Computed values

We ran DFT-PBEsol on AuBaGe3 in I4mm (remark: without LO-TO splitting) and found that its top optical phonon is 202 cm⁻¹.
We ran DFT (LDA) on AgCaGaZn in F-43m (constrained to the CaMgAgGa lattice) and found that its calculated band gap is 0.0 eV.
When CdMg2S2Se4Zn3 in P1 ((100)-plane biaxial strain: -3%) is calculated with DFT-r2SCAN, the energy relative to the unstrained cell is 15.36 meV/atom and the mean in-plane stress, positive in tension is -3.565 GPa.
When Sn4Pb2SeTe5 in P3m1 is calculated with DFT-PBEsol, the lowest optical phonon at the zone centre (negative if imaginary) is 29.82 cm⁻¹.
We ran r²SCAN+rVV10 on Br5CaClRe in P1 (remark: not the ground state; without LO-TO splitting) and found that its top optical phonon is 292 cm⁻¹.
When Ag4Zn2Al in Cmmm is calculated with DFT-PBEsol, the energy of formation is 0.0 eV per atom.
We ran DFT-PBEsol on CuSi2 in Fm-3m and found that its density of states within about 0.2 eV of the Fermi level is 0.355 states/eV per atom, its mean Fermi velocity is 11.07 10⁵ m/s, its elastic constant C11 is 134.9 GPa, its elastic constant C12 is 107.7 GPa and its elastic constant C44 is -14.93 GPa.
We ran DFT-PBEsol on Cd3S2Se in P-4m2 and found that its lowest optical phonon at the zone centre (negative if imaginary) is 33.32 cm⁻¹, its mean lattice thermal conductivity at 300 K is 7.534 W/(m K), its lattice thermal conductivity across the c axis at 300 K is 7.906 W/(m K), its lattice thermal conductivity along the c axis at 300 K is 6.790 W/(m K) and its mean lattice thermal conductivity at 300 K with a single isotope of each element is 7.719 W/(m K).